{"formula": "3C-SiC", "case": "boron substitutional on silicon complexed with a vacancy on the silicon sublattice (BSi–VSi), 3C polytype, charge state -1, S = 1, approximately Cs symmetry", "xc": "DD-PBE0 on HSE06 geometries", "remark": "such values missed their lab check; the ground state is unsure; may be spin-contaminated; not corrected for spin contamination; values under 150 MHz may be the supercell's", "spin-spin dipolar zero-field splitting parameter D [MHz]": 4308, "magnitude of the zero-field splitting parameter E (spin-spin contribution only) [MHz]": 41}